First-principles data

| compound | symmetry | case | method | remark | result |
|---|---|---|---|---|---|
| HfPd5(010) slab | #65 | - | RPBE | - | ΔE_H (RPBE) -0.37 eV; energy of adsorption of OH (GGA-RPBE) 0.70 eV; H adsorption energy minus OH adsorption energy (RPBE) -1.07 eV |
| Hf2PSe2(0001) slab | #166 | - | RPBE | - | ΔE_H (RPBE) 1.19 eV |
| DyMn6Ge6 | P6/mmm | (0001) surface, slab: large | RPBE | - | ΔE_H (RPBE) -0.70 eV |
| Zr3TaN2 | Cmcm | - | RPBE | - | ΔE_H (RPBE) -1.038 eV |
| KPd5As3 | #63 | - | RPBE | −0.08 eV on another face | ΔE_H (RPBE) -0.59 eV |
| Ga2SiTe(110) slab | #122 | - | RPBE | - | ΔE_H (RPBE) -0.13 eV |
| Hf6CO2(11-21) slab | #162 | slab: large | RPBE | - | ΔE_H (RPBE) -1.06 eV |
| Ce2Mn3Cu9As7(20-21) slab | #174 | - | RPBE | - | ΔE_H (RPBE) -0.57 eV; ΔE_S (RPBE) -2.05 eV; RPBE adsorption energy of H relative to that of S 1.48 eV |
| Hf4NbN5(310) slab | #87 | - | RPBE | - | ΔE_H (RPBE) -0.549 eV |
| PrPdIn | P-62m | (11-21) surface | RPBE | - | ΔE_H (RPBE) -0.35 eV |
| SrIrGa3(110) slab | #63 | - | RPBE | - | ΔE_H (RPBE) -0.13 eV |
| La3Ni13B2(0001) slab | #191 | - | RPBE | - | ΔE_H (RPBE) -0.68 eV; ΔE_O (RPBE) -0.98 eV; RPBE adsorption energy of H relative to that of O 0.31 eV |
| Pr2Ni2Hg(010) slab | #65 | - | RPBE | - | ΔE_H (RPBE) -0.553 eV; energy of adsorption of CO (GGA-RPBE) -1.57 eV; H adsorption energy minus CO adsorption energy (RPBE) 1.01 eV |
| AgSbSe(100) slab | #62 | - | RPBE | relaxed again to a volume 11% larger than its try's | ΔE_H (RPBE) 1.01 eV |
| Pt3Te8 | R-3 | (10-10) surface | RPBE | relaxed again to a volume 8% larger than its try's | ΔE_H (RPBE) 0.04 eV; RPBE adsorption energy of H relative to that of O -1.53 eV |
| HfCuGeAs | P4/nmm | (001) surface, slab: large | RPBE | - | ΔE_H (RPBE) -0.30 eV; ΔE_Cl (RPBE) -1.06 eV; RPBE adsorption energy of H relative to that of Cl 0.75 eV |
| NaMn2N3 | Cmc21 | (001) surface | RPBE | - | ΔE_H (RPBE) -0.28 eV |
| A15 V3Pd(100) slab | - | - | RPBE | - | ΔE_H (RPBE) -0.78 eV |
| NbPd6Al(112) slab | #123 | slab: large | RPBE | - | ΔE_H (RPBE) -0.36 eV; ΔE_S (RPBE) -1.822 eV; RPBE adsorption energy of H relative to that of S 1.46 eV |
| SrCu2GeS4 | #154 | - | RPBE | −0.84 eV and +0.06 eV on other faces | ΔE_H (RPBE) -0.65 eV |
| LaMg3Ag2 | #191 | - | RPBE | - | ΔE_H (RPBE) -0.51 eV |
| LaAu11Zn(110) slab | #12 | slab: large | RPBE | - | ΔE_H (RPBE) -0.04 eV; ΔE_Cl (RPBE) -1.31 eV; RPBE adsorption energy of H relative to that of Cl 1.26 eV |
| ZrSe2S(001) slab | #11 | - | RPBE | - | ΔE_H (RPBE) 0.78 eV |
| Hf2Zn3 | #63 | - | RPBE | - | ΔE_H (RPBE) -0.79 eV |
| Cu6Si | #166 | - | RPBE | - | ΔE_H (RPBE) -0.08 eV |
| NiAs-type ScTe | P63/mmc | (10-10) surface | RPBE | - | ΔE_H (RPBE) -0.39 eV; energy of adsorption of OH (GGA-RPBE) -1.75 eV; H adsorption energy minus OH adsorption energy (RPBE) 1.36 eV |
| Pt2Cu(102) slab | #62 | - | RPBE | - | ΔE_H (RPBE) -0.48 eV |
| NdNi2Sn2 | #129 | - | RPBE | - | ΔE_H (RPBE) -0.709 eV |
| SmNi2Sn2 | P21/m | slab: large | RPBE | - | ΔE_H (RPBE) -0.55 eV; ΔE_S (RPBE) -2.05 eV; RPBE adsorption energy of H relative to that of S 1.50 eV |
| LaPdCu | P-62m | (11-21) surface | RPBE | - | ΔE_H (RPBE) -0.354 eV |
| antiperovskite manganese copper nitride(100) slab | #221 | - | RPBE | - | ΔE_H (RPBE) -0.30 eV; ΔE_N (RPBE) -0.80 eV; RPBE adsorption energy of H relative to that of N 0.498 eV |
| SrLa4Pt4(110) slab | #87 | - | RPBE | - | ΔE_H (RPBE) -0.27 eV; energy of adsorption of CO (GGA-RPBE) -0.624 eV; H adsorption energy minus CO adsorption energy (RPBE) 0.36 eV |